α-Al2O3 in R-3c, In on Al's site, charge -1, spin 1/2, about C3 symmetry, nucleus: Al with 6 O at 1.85 to 1.99 Å, 4.84 Å from the atom with the most spin, mean of 3 alike | HSE06 hybrid DFT (remark: this charge is never the stable one; the isotropic part lacks core polarization) | isotropic ²⁷Al HFCC 11.6 MHz | axial hyperfine coupling constant b of ²⁷Al with A∥ = a + 2b 0.34 MHz
wurtzite AlN in P6$_3$mc, defect pair of a carbon dopant on a nitrogen site and a vacancy on the nitrogen sublattice, charge -1, spin 1/2, about Cs symmetry, nucleus: Al with 3 N at 1.89 to 1.91 Å, 3.07 Å from the atom with the most spin | DD-PBE0 on HSE06 geometries (remark: the isotropic part lacks core polarization) | isotropic ²⁷Al HFCC 191 MHz | axial hyperfine coupling constant b of ²⁷Al with A∥ = a + 2b 14.1 MHz